- V_O–NH complex near the a-Al2O3/monolayer MoS2 interface, at a depth of 1.5 Å in amorphous Al2O3 from interface 1: HSE06+D3(BJ) (remark: one site in one model; the glass itself may hold the carrier; this method missed its lab check) transition level above valence band of monolayer MoS2 (+1/0) 0.15 eV
- S replacing O near the interface of amorphous HfO2 on a single MoS2 layer, at a depth of 1.2 Å in amorphous HfO2 from interface 1, 3-fold coordinated by Hf: r²SCAN+rVV10 (remark: one site in one model; a metastable level in HSE06; includes a wider rearrangement of the stack; the same calculation in HSE06 missed its lab check) transition level above valence band of monolayer MoS2 (+2/+1) 1.05 eV
- O vacancy near the interface of amorphous SiO2 on one-layer MoS2, at a depth of 7.5 Å in amorphous SiO2 from interface 1, 2-fold coordinated by Si: r²SCAN+rVV10 (remark: one site in one model; one charge is only metastable; includes a wider rearrangement of the stack; not converged with the cell's size; the same calculation in HSE06 missed its lab check) transition level above valence band of monolayer MoS2 (+2/0) -0.28 eV